compound	space group	system	method	remark	result
4H-SiC	P63mc	vanadium (V, which isn't a vacancy) on Si's site, on the quasi-cubic site of Si, net spin 0 μB at charge +1 and 1 μB at charge 0	HISS	such barriers missed their lab check, and real ones can be far lower	classical capture barrier from the configuration-coordinate curves (hole capture at charge 0) 0.26 eV; Marcus capture barrier (hole capture at charge 0) 0.23 eV
am-In2O3	-	In atom (bonded to 6 O at 2.07 to 2.28 Å) (the lower in coupling of 2 such), undefected host, quenched structure no. 2	HSE06 on r²SCAN geometries	such values missed their lab check, which had only other elements; a learned potential made the glass	quadrupole coupling C_Q of ¹¹⁵In -118 MHz